Computed values

When AsNb2P (P-6m2) is calculated with GGA-PBEsol, the formation energy is -0.92 eV atom⁻¹.